First-principles data

Task: estimate the DD-PBE0 on HSE06 geometries result for O on N's site next to Y on Al's site in wurtzite AlN [P63mc] (charge 0, spin 1/2, about C1 symmetry, nucleus: Al with 3 N at 1.90 to 1.92 Å and 1 O at 2.01 Å, with the most spin) (remark: this charge is never the stable one; the isotropic part lacks core polarization).
Answer: isotropic hyperfine parameter a for ²⁷Al 226 MHz and ²⁷Al anisotropic hyperfine constant b (A∥ = a + 2b) 20.3 MHz

Q: What does PBEsol on HSE06 geometries give for a silicon–chlorine defect pair (SiAl–ClO) in sapphire (Al2O3) (charge -1, spin 1/2, about C1 symmetry, nucleus: Al with 5 O at 1.80 to 1.99 Å and 1 Cl at 2.13 Å, 4.49 Å from the atom with the most spin) (remark: the isotropic part lacks core polarization)?
A: The isotropic hyperfine parameter a for ²⁷Al is 28.1 MHz and the ²⁷Al anisotropic hyperfine constant b (A∥ = a + 2b) is 1.48 MHz.